## ScIn24Al7N32 [P1], (001) surface plane
r2SCAN meta-GGA results
specific surface energy: 1.56 J m⁻²

## Ba15SrCu32O32 [I-4m2], (001) surface
r2SCAN meta-GGA results
specific surface energy: 0.77 J m⁻²